Calculated properties

DFT-r2SCAN predicts that orthorhombic Sc₄SbS₂ in Cmcm has a bulk elastic modulus of 91 GPa. DFT-r2SCAN predicts that cubic manganese diantimonide in Pa3̄ has a bulk elastic modulus of 60 GPa. DFT-PBEsol gives Ti6Al2PN in C2/m a bulk elastic modulus of 135 GPa. DFT-r2SCAN gives monoclinic Sr₂Ni₂SnSi₃ in Cm a bulk elastic modulus of 81 GPa. PET-OMAD-S (machine-learned potential) predicts that hexagonal Hf₄SbAsP₂ in P6̄m2 has a bulk elastic modulus of 131 GPa. PET-OMat-S (machine-learned potential) gives rhombohedral V₂ZnN in R3̄m a bulk elastic modulus of 140 GPa. DFT-PBEsol predicts that cubic BaCaZnIn in F4̄3m has a bulk elastic modulus of 31 GPa. DFT-r2SCAN predicts that rhombohedral copper scandium oxide has a bulk elastic modulus of 150 GPa.